| Compound | Case | Functional | Remark | Energy relative to the polar Pca21 film [meV per formula unit] |
|---|---|---|---|---|
| monoclinic (P21/c) HfO2 with Sr on 6.25% of the cation sites and compensating vacancies on 3.12% of the O sites | clamped to the polar phase's (001) plane at 0% biaxial strain, in its own lowest orientation, one quasi-random Hf30Sr2O62 cell | DFT-LDA | not checked against measurements | -0.1 |
| Gd-substituted polar orthorhombic Hf0.5Zr0.5O2 with Gd on 12.5% of cation sites and 3.12% of the O sites vacant to compensate it | on a (111) polar-phase template at 0% epitaxial strain, in its own energetically favored orientation, one Hf14Zr14Gd4O62 quasirandom configuration | r²SCAN+rVV10 | not checked against measurements | 0.0 |
| Ba:Hf0.5Zr0.5O2 in the antipolar Pbca phase, 3.12 cation% Ba, with compensating V_O on 1.56% of O sites | on a (111) polar-phase template at -1% epitaxial strain, in its own energetically favored orientation, one Zr16Hf15BaO63 quasirandom configuration | r²SCAN | not checked against measurements | -19.7 |
| tetragonal (P42/nmc) HfO2:Gd with Gd at a cation-site fraction of 6.25% and compensating V_O at an O-site fraction of 1.56% | on a (001) polar-phase template at -2% epitaxial strain, in its own energetically favored orientation, one Hf30Gd2O63 quasirandom configuration | r²SCAN+rVV10 | this method missed its lab check | 34.5 |